Simulation summary

Within DFT-r2SCAN, ZrHf3O (Cm, #8) is found to have a coherence length ξ of the defect-free superconductor of 424 nm, a defect-free London length λL with the r2SCAN functional of 99 nm, a r2SCAN product λ⟨ω²⟩ of EPC constant and mean square phonon frequency of 144 meV² and a logarithmic moment ω_log of the Eliashberg spectral function at the r2SCAN level of 13.6 meV.